DFT results

At the PET-OMat-S (machine-learned potential) level, rhombohedral tantalum vanadium chromium carbide TaVCrC2 (R3m) shows an enthalpy of formation of -0.4 eV atom⁻¹.

According to r2SCAN+SOC, orthorhombic Au5Ag6Ga intermetallic (Immm) (remark: doubtful: it includes the strain energy of another functional's geometry) has an enthalpy of formation of -0.1 eV atom⁻¹.

According to HSE06, a (100)-oriented film of Fe3Pt intermetallic (about 7 Å thick, with manganese in place of the outermost iron) has a DOS within ~0.2 eV of EF of 0.290 states/eV per atom, a spin polarization near EF of -5.24 % and a largest local magnetic moment (spin contribution) of 4.279 μ_B.

At the r²SCAN level, a neutral H interstitial defect in tetragonal MoNi8 intermetallic (I4/mmm) (27-site supercell, μ_Mo at the Mo-rich limit) shows an E_f of 0.0 eV.

At the LDA level, TaCoNi (I4mm) shows a DOS within ~0.2 eV of EF of 0.935 states/eV per atom, a mean Fermi velocity ⟨vF⟩ of 2.222 10⁵ m/s, a largest local magnetic moment (spin contribution) of 0.109 μ_B and a spin polarization near EF of -10.25 %.

At the BEEF-vdW level, orthorhombic Ru2CoPtAl4 intermetallic (Cmmm) shows a DOS within ~0.4 eV of EF of 0.437 states/eV per atom, a spin polarization near EF of 0.36 % and a largest local magnetic moment (spin contribution) of 0.307 μ_B.

At the GGA-PBEsol level, orthorhombic GaAl4PAs4 (Imm2) shows a bulk elastic modulus of 74 GPa.

According to v2-sregTM, Pt6CuAgZn (Fmm2) has a DOS within ~0.4 eV of EF of 0.860 states/eV per atom.

According to HSE06, B8P6SbAs (Amm2) has a mass per unit volume of 3.909 g/cm³, an average nearest-neighbor distance ⟨dNN⟩ of 1.974 Å, a lattice parameter along the a axis of 6.559 Å, a b-axis lattice constant of 6.558 Å, a lattice constant c of 9.263 Å and an average distance between As and its 4 nearest neighbours of 2.071 Å.

At the HSE06 level, the (110) surface of MgPtIn (F-43m) (13.4 Å film) (remark: doubtful: it includes the strain energy of another functional's geometry) shows a surface energy σ of 1.0 J/m2.

At the PET-OMat-S (machine-learned potential) level, tetragonal Rh3NiZn4 intermetallic (P4/mmm) shows a bulk elastic modulus of 162 GPa.

At the HSE06 level, Mg-site Pb in double perovskite Ba2MgUO6 (1 out of 4) shows a theoretical gap between the highest occupied and lowest unoccupied levels of 2.175 eV.

According to SG4, orthorhombic PbSn3Te2Se2 (Cmmm) has a bulk elastic modulus of 51 GPa.

According to r²SCAN, the monoclinic lanthanum cobalt nitride La6Co2N(010) surface (C2/m) (5.7 Å slab) has a theoretical energy gap of 0.0 eV.

According to GGA-PBEsol, W-site Mn in tetragonal NbWMo6 intermetallic (P4/mmm) (1 out of 4) has a DOS within ~0.4 eV of EF of 0.588 states/eV per atom, a spin polarization near EF of 10.47 % and a largest local magnetic moment (spin contribution) of 1.827 μ_B.

According to r²SCAN, neutral interstitial Ge in monoclinic Ge10SiC (Cm) (36 atoms per supercell) (remark: doubtful: the average over energy may be far from the value at the Fermi level itself, and can even change the other way) has a DOS within ~0.4 eV of EF of 0.057 states/eV per atom.

At the r2SCAN+D3(BJ) level, an isolated sheet of triclinic ZrSe2Br2 (P-1) (2 monolayers) shows an ionization potential (IP) of 6.0 eV.

At the GGA-PBEsol level, Ti2Ta4Nb (P-1) shows a Debye temperature (elastic) of 252.4 K.

According to PET-OMat-S (machine-learned potential), Se-site Ge in rock-salt MgSe (Fm-3m) (1 out of 27) has a ΔE_sub of 4.2 eV.

According to GGA-PBEsol, a neutral Zr vacancy (next to 6 N) in Zr8In2C3N3 (P-3m1) (48-atom cell, from the pure elements) has an E_f of 4.3 eV.

At the r²SCAN level, tetragonal Mo4Cr3 intermetallic (I4/mmm) shows a DOS within ~0.4 eV of EF of 0.718 states/eV per atom.

According to r²SCAN, Sb-site Si in cubic calcium iron antimonide CaFe4Sb12 (Im-3) (1 out of 24) (remark: doubtful) has a DOS within ~0.4 eV of EF of 0.448 states/eV per atom.

According to r²SCAN, LaCuCoP2 (I-4m2) (remark: doubtful: it relaxed to a cell whose proportions differ from the given one's by over 8%) has a DOS within ~0.4 eV of EF of 0.705 states/eV per atom.

At the r²SCAN level, the tetragonal scandium niobium germanide ScNbGe(001) surface (P4/nmm) (22.1 Å slab) shows an average nearest-neighbor distance ⟨dNN⟩ of 2.795 Å, a film thickness t from the outermost nuclear positions of 19.78 Å and a minimum distance between any two atoms of 2.774 Å.